[HSE06] N on O's site with added H near the interface of amorphous Al2O3 on β-Ga2O3(-201), depth 5.9 Å in β-Ga2O3 (from interface 1) (remark: one site in one model; its depth differs with its charge; this method missed its lab check): a_iso (14N, atom with the most spin, q = +1) = 25.4 MHz
[r2SCAN+rVV10] a rearranged form of bare C54-TiSi2(001), after adsorbing 5.1 S per nm², 1.57 nm² cell (remark: a rebuilt layer, which a real surface needn't reach; from a provisional projection): mean ICOHP before surface modification of the Ti–Si and Ti–Ti backbonds that stay unbroken (surface Ti that binds 2 of the added S atoms) = -1.90 eV, mean ICOHP of the retained back-bonds between surface Ti bound to 2 newly introduced S and its Si and Ti neighbours, following modification = -1.63 eV
[r2SCAN] C [Fd-3m], native carbon interstitial, charge +1, D2 but nearly D2d symmetry, local vibrational mode: the 2nd highest of 2: harmonic vibrational wavenumber = 1524 cm-1, harmonic wavenumber ν̃ with the defect's carbon-12 atom replaced by carbon-13 = 1496 cm-1
[r2SCAN + T-matrix and Boltzmann transport] α-Ga2O3, substitutional phosphorus on the oxygen site, defect charge +5, off-center P resembling an interstitial next to a vacancy, scattering by free carriers excluded, 1e20 defects per cm³ (remark: this method missed its lab check on dopants that give free carriers): mean phonon-defect scattering rate at 1.5 THz (mass perturbation only) = 0.010 ns⁻¹, mean phonon-defect scattering rate at 2 THz (mass perturbation only) = 0.032 ns⁻¹, mean phonon-defect scattering rate at 3 THz (mass perturbation only) = 0.16 ns⁻¹, mean phonon-defect scattering rate at 4 THz (mass perturbation only) = 0.42 ns⁻¹, mean phonon-defect scattering rate at 6 THz (mass perturbation only) = 0.46 ns⁻¹, mean phonon-defect scattering rate at 8 THz (mass perturbation only) = 12 ns⁻¹
[HSE06 on r2SCAN geometries] amorphous gallium-zinc oxide (5:1 Ga:Zn), O atom (bonded to 2 Ga and 1 Zn at 1.81 to 1.99 Å), quenched sample no. 6, free of defects (remark: such values missed their lab check; a learned potential made the glass; the sign means little, as η is near 1): oxygen-17 quadrupolar coupling C_Q = -4.87 MHz
[r2SCAN] GaN [P6_3mc], Be_Ga at an a-type edge threading dislocation, Burgers vector 1/3⟨11-20⟩, line along [0001], glide plane (1-100), core structure: 8 ring, one defect per 10.4 Å of line: nearest-neighbour distance of Be in the bulk, charge state -1 = 1.83 Å, Löwdin charge of Be in the bulk, charge state -1 = 1.56 e
[r2SCAN+rVV10] hydroxylated monoclinic-phase HfO2(-111) at 2.3 terminal plus 2.3 bridging OH per nm², reaction O-H* + AsCl3 → O-AsCl2* + HCl (first ligand exchange), simulation box cross-sectional area: 1.31 nm2 (remark: the reference surface relaxed to a lower form; the surface rearranged as it relaxed): E_HOMO − E_vac of the slab before the reaction step = -6.81 eV, slab LUMO energy relative to vacuum before the reaction step = -2.01 eV, out-of-plane dipole moment change per cell from the starting surface to the transition state (outward positive) = -0.70 e Å
[r2SCAN] rock-salt MgO, boron–boron complex (B_Mg–B_Mg), charge state +2: O Bader charge (mean of 2 atoms, 1.5 Å from defect centre) = -1.64 e, O Bader charge (mean of 2 atoms, 2.3 Å from defect centre) = -1.66 e, Mg Bader charge (mean of 2 atoms, 2.5 Å from defect centre) = 1.68 e, Mg Bader charge (mean of 2 atoms, 2.6 Å from defect centre) = 1.67 e, O Bader charge (mean of 2 atoms, 3.1 Å from defect centre) = -1.67 e, Mg Bader charge (mean of 2 atoms, 3.5 Å from defect centre) = 1.66 e
[r2SCAN] In-Ga-Zn oxide (amorphous, 3:2:1 metal atomic ratio), Zn atom (neighbours O at 2.01, 2.02, 2.04, 2.15 and 2.22 Å; nearest metal Ga at 2.96 Å; 3.84 Å from the defect) at an O vacancy (charge +2; the missing O was bonded to 1 In and 2 Ga; nearest metals Ga at 1.7 Å, In at 2.3 Å, Ga at 2.9 Å, Ga at 3.0 Å and In at 3.5 Å) (remark: not checked against measurements; a learned potential made the glass; without the cell's charged background, about 0.2 eV higher per unit of positive charge; with the core hole its sign may differ): initial-state Zn 1s core-level binding energy shift relative to the Zn average in the defect-free film = 0.19 eV, initial-state Zn 1s core-level shift (CLS) from the same atom's binding energy in the pristine structure = 0.27 eV
[PBEsol on rescaled r2SCAN geometries] AlAs [F-43m], cleavage along the (111) plane, cleaved between atomic layers 2.46 Å apart, one surface Al-terminated and the other As-terminated (remark: not checked against measurements): peak cohesive stress in unrelaxed cleavage, approximated by the stress at r2SCAN's peak-stress opening = 17.6 GPa
[optB88-vdW//rev-vdW-DF2] reaction Ir(Me-amd)(CO)2* → Ir(CH3NC(CH3)NCH2)(CO)2* + H* on Ir(111) precovered with 23.6 B per nm², 1.61 nm² cell, Me-amd: N,N'-dimethylacetamidinate (remark: the same calculation in rev-vdW-DF2 missed its lab check on clean surfaces' barriers; the surface itself rearranges; the layer rearranges into a higher form than its reference, and a lower one may exist; the search may have missed a lower arrangement of the layer; the barrier may be too low, as DFT didn't follow the whole path; the clean surface's cell may differ in width): change in apparent activation energy relative to the clean surface, both measured from the gas phase = 0.59 eV
[RPBE ΔSCF on r2SCAN+rVV10 geometries] bare W(110) surface, C atom (in C2H6Al; bonded to 3 H and Al, and to W of the surface) of the adsorbed product of the step AlHMe2 → AlMe2* + H*, at a coverage of 0.88/nm² (remark: its lab check passed, but had no case like this; the product may have lower forms): C 1s binding energy (referenced to the Fermi level, calibrated to one measured line) = 283.45 eV